Computed values

With r2SCAN, we obtain for barium zinc oxide (BaZnO2) (P3121) (remark: doubtful: two programs disagree under PBEsol) an average distance between Ba and its 4 nearest neighbours of 2.680 Å.